Simulation summary

## Cu₂Al₃ (P3̄m1), native Cu interstitial
RPBE + transition-state theory with r2SCAN vibrations results
remark: the same calculation in r2SCAN missed its lab check on diffusion in compounds; a lower path may exist
log10 D_d ∥ c (defect diffusivity in cm²/s, T = 300 °C): -12.0

## Al₃Nb (niobium trialuminide) (I4/mmm), Nb monovacancy, Strukturbericht D0_22
RPBE + transition-state theory with r2SCAN vibrations results
remark: the same calculation in r2SCAN missed its lab check on diffusion in compounds; a lower path may exist
log10 of the defect diffusivity in the basal plane in cm²/s at 300 °C: -36.6

## Al adatom on Li-terminated L12 Al3Li(100), lowest-energy surface reconstruction found within the (1×1) cell
PBEsol + transition-state theory with r2SCAN vibrations results
remark: the same calculation in r2SCAN missed its lab check on pure metals' adatoms; its lowest form is Al on Li's site plus Li adatom; may not be converged with the cell's size; this form of the face wouldn't be stable in equilibrium
log10 D_defect (cm²/s) at 300 °C: -3.2
log₁₀ δD (surface mass transport, cm³/s, 100 °C, stoichiometric): -14.6
log₁₀ δD (surface mass transport, cm³/s, 300 °C, stoichiometric): -12.3
log₁₀ δD (surface mass transport, cm³/s, 400 °C, stoichiometric): -11.7

## CaSi2 (R-3m), Ca-Si divacancy
PBEsol + transition-state theory with r2SCAN vibrations results
remark: the same calculation in r2SCAN missed its lab check on diffusion in compounds
log10 of the defect diffusivity in the basal plane in cm²/s at 300 °C: -7.2

## Al₃Lu (Pm3̄m), native Lu interstitial
r2SCAN + transition-state theory with r2SCAN vibrations results
remark: this method missed its lab check on diffusion in compounds; its lowest form is Lu on Al's site plus Al interstitial; a lower path may exist
log10(D_defect / cm² s⁻¹) at 300 °C: -8.2

## Si adatom on Ni-terminated δ-Ni2Si(100), bulk-truncated surface, most stable termination
r2SCAN + transition-state theory with r2SCAN vibrations results
remark: this method missed its lab check on pure metals' adatoms
log₁₀(D_⊥ / cm² s⁻¹) of the defect at 300 °C, perpendicular to [010]: -8.7
log10 of the mass-transfer surface diffusivity δ_s·D_s in cm^3/s across [010] at 100 °C, stoichiometric composition: -28.0
log10 of the mass-transfer surface diffusivity δ_s·D_s in cm^3/s across [010] at 300 °C, stoichiometric composition: -21.5
log10 of the mass-transfer surface diffusivity δ_s·D_s in cm^3/s across [010] at 400 °C, stoichiometric composition: -19.8

## single aluminum adatom on the aluminum-terminated (111) face of CsCl-structured OsAl, bulk-truncated surface, most stable termination
RPBE + transition-state theory with r2SCAN vibrations results
remark: the same calculation in r2SCAN missed its lab check on pure metals' adatoms; this ideal face wouldn't be stable in equilibrium; uses lower magnetic states in which it wasn't relaxed
log10 D_defect (cm²/s) at 300 °C: -9.4

## extra Rh atom adsorbed on the terminating Rh/Si layer of MnP-type RhSi(101), lowest-energy surface reconstruction found within the (1×1) cell
RPBE + transition-state theory with r2SCAN vibrations results
remark: the same calculation in r2SCAN missed its lab check on pure metals' adatoms
log₁₀(D_∥ / cm² s⁻¹) of the defect at 300 °C, parallel to [010]: -13.4
log10 surface mass diffusivity δD [cm³/s], stoichiometric crystal, [010] direction, 100 °C: -40.2
log10 surface mass diffusivity δD [cm³/s], stoichiometric crystal, [010] direction, 300 °C: -29.7
log10 surface mass diffusivity δD [cm³/s], stoichiometric crystal, [010] direction, 400 °C: -26.7

## V_Pt on Pt-terminated I4/mmm Pt₂Si(101), bulk-truncated surface, most stable termination
PBEsol + transition-state theory with r2SCAN vibrations results
remark: the same calculation in r2SCAN missed its lab check on pure metals' adatoms; this ideal face wouldn't be stable in equilibrium
log₁₀(D_⊥ / cm² s⁻¹) of the defect at 300 °C, perpendicular to [010]: -11.2

## single Al adatom on the mixed Al–Cu-terminated C2/m CuAl(201̄) surface, ideal cut, cell with β = 125°
RPBE + transition-state theory with r2SCAN vibrations results
remark: the same calculation in r2SCAN missed its lab check on pure metals' adatoms; another, rearranged cut of this plane is lower; this ideal face wouldn't be stable in equilibrium
log₁₀(D_⊥ / cm² s⁻¹) of the defect at 300 °C, perpendicular to [01̄0]: -11.8

## Al adatom on Al-terminated L12 Al3Zr(110), bulk-truncated surface, most stable termination
PBEsol + transition-state theory with r2SCAN vibrations results
remark: the same calculation in r2SCAN missed its lab check on pure metals' adatoms
log₁₀(D_⊥ / cm² s⁻¹) of the defect at 300 °C, perpendicular to [001]: -5.0
log10 of the mass-transfer surface diffusivity δ_s·D_s in cm^3/s across [001] at 100 °C, stoichiometric composition: -20.5
log10 of the mass-transfer surface diffusivity δ_s·D_s in cm^3/s across [001] at 300 °C, stoichiometric composition: -16.6
log10 of the mass-transfer surface diffusivity δ_s·D_s in cm^3/s across [001] at 400 °C, stoichiometric composition: -15.5

## Al₆Re (Cmcm), native Al interstitial
PBEsol + transition-state theory with r2SCAN vibrations results
remark: the same calculation in r2SCAN missed its lab check on diffusion in compounds
log10 D_d ∥ a (defect diffusivity in cm²/s, T = 300 °C): -7.5

## the Ru adatom on Si-terminated CsCl-type RuSi(210), ideal cut, lowest-energy termination
r2SCAN + transition-state theory with r2SCAN vibrations results
remark: this method missed its lab check on pure metals' adatoms; uses lower magnetic states in which it wasn't relaxed; this ideal face wouldn't be stable in equilibrium
log₁₀(D_∥ / cm² s⁻¹) of the defect at 300 °C, parallel to [001]: -13.7
log10 surface mass diffusivity δD [cm³/s], stoichiometric crystal, [001] direction, 100 °C: -41.7
log10 surface mass diffusivity δD [cm³/s], stoichiometric crystal, [001] direction, 300 °C: -30.4
log10 surface mass diffusivity δD [cm³/s], stoichiometric crystal, [001] direction, 400 °C: -27.3

## silicon adatom on the mixed osmium–silicon termination of CsCl-type OsSi(110), ideal truncation of the bulk crystal
RPBE + transition-state theory with r2SCAN vibrations results
remark: the same calculation in r2SCAN missed its lab check on pure metals' adatoms; this ideal face wouldn't be stable in equilibrium
log₁₀(D_∥ / cm² s⁻¹) of the defect at 300 °C, parallel to [001]: -8.4

## surface Si vacancy on Si-terminated PdSi(011) (MnP structure), bulk-truncated surface, most stable termination
PBEsol + transition-state theory with r2SCAN vibrations results
remark: the same calculation in r2SCAN missed its lab check on pure metals' adatoms; this ideal face wouldn't be stable in equilibrium
log₁₀(D_⊥ / cm² s⁻¹) of the defect at 300 °C, perpendicular to [100]: -13.3
log10 of the mass-transfer surface diffusivity δ_s·D_s in cm^3/s across [100] at 100 °C, stoichiometric composition: -32.5
log10 of the mass-transfer surface diffusivity δ_s·D_s in cm^3/s across [100] at 300 °C, stoichiometric composition: -24.7
log10 of the mass-transfer surface diffusivity δ_s·D_s in cm^3/s across [100] at 400 °C, stoichiometric composition: -22.6

## the Ni adatom on Al/Ni-terminated CsCl-type NiAl(211), ideal cut
PBEsol + transition-state theory with r2SCAN vibrations results
remark: the same calculation in r2SCAN missed its lab check on pure metals' adatoms; its lowest form is Ni on Al's site plus Al adatom
log₁₀(D_∥ / cm² s⁻¹) of the defect at 300 °C, parallel to [011̄]: -12.7
log10 surface mass diffusivity δD [cm³/s], stoichiometric crystal, [011̄] direction, 100 °C: -33.1
log10 surface mass diffusivity δD [cm³/s], stoichiometric crystal, [011̄] direction, 300 °C: -25.0
log10 surface mass diffusivity δD [cm³/s], stoichiometric crystal, [011̄] direction, 400 °C: -22.7